Calculated properties

Task: estimate the PBEsol result for interstitial Al in RhAl (Pm-3m) (remark: not checked against measurements).
Answer: E_f,eff (300 °C, stoichiometric composition) 7.79 eV

Task: estimate the PBEsol result for the Al vacancy on Al/Sc-terminated C15 Al2Sc(110) (without reconstruction, thermodynamically most stable termination) (remark: not checked against measurements; its lowest form is Al vacancy plus Al on Sc's site plus Sc on Al's site; this ideal face wouldn't be stable in equilibrium).
Answer: effective formation energy for the stoichiometric composition of the bulk at 300 °C, relative to that bulk 0.94 eV

Task: estimate the PBEsol result for Al vacancy in Al2Lu (Fd-3m) (remark: the same calculation in r2SCAN missed its lab check on diffusion in compounds).
Answer: E_f,eff (300 °C, stoichiometric composition) 1.61 eV

Task: estimate the r2SCAN result for the Ni vacancy on Al/Ni-terminated D513 Ni2Al3(11-20) (bulk-terminated surface) (remark: not checked against measurements; this ideal face wouldn't be stable in equilibrium).
Answer: effective formation energy for the stoichiometric composition of the bulk at 300 °C, relative to that bulk 0.25 eV

Task: estimate the RPBE result for the Ti vacancy on Al/Ti-terminated Cmmm Al2Ti(010) (no reconstruction, termination of lowest surface energy, lattice parameters a < b) (remark: not checked against measurements; uses lower magnetic states in which it wasn't relaxed).
Answer: effective formation energy for the stoichiometric composition of the bulk at 300 °C, relative to that bulk 0.31 eV

Q: What does PBEsol give for the gold vacancy on the (10-1)-oriented surface of P21/m-structured AuAl with both Al and Au in the terminating layer (ideal surface cut, minimum-energy termination, setting with β = 92°) (remark: not checked against measurements; this ideal face wouldn't be stable in equilibrium)?
A: The effective formation energy for the stoichiometric composition of the bulk at 300 °C, relative to that bulk is 0.52 eV.

Q: What does PBEsol give for the Ni adatom on Al/Ni-terminated CsCl-type NiAl(211) (ideal cut) (remark: not checked against measurements; its lowest form is Ni on Al's site plus Al adatom)?
A: The effective formation energy for the stoichiometric composition of the bulk at 300 °C, relative to that bulk is 0.50 eV.

Task: estimate the r2SCAN result for Co_Si–V_Si defect complex in cubic cobalt disilicide (Fm-3m) (remark: this method missed its lab check on diffusion in compounds; its lowest form is 2 × Si vacancy plus Co interstitial).
Answer: E_f,eff (300 °C, stoichiometric composition) 4.56 eV